* ScAl7N8 [Cm], Ag on Al's site, an ordered alloy, on the 2a site with 4 N neighbours at a mean 1.91 Å: DFT-r2SCAN closest silver–nitrogen distance, charge state -2 2.25 Å, distance of the Ag atom from the lattice site, charge -2 0.16 Å
* Si2CN4 [Aea2], Ag on C's site: DFT-HSE06 closest silver–nitrogen distance, charge state +1 2.03 Å, distance of the Ag atom from the lattice site, charge +1 1.37 Å, closest silver–nitrogen distance, charge state 0 1.99 Å, distance of the Ag atom from the lattice site, charge 0 1.21 Å, closest silver–nitrogen distance, charge state -1 1.87 Å, distance of the Ag atom from the lattice site, charge -1 0.73 Å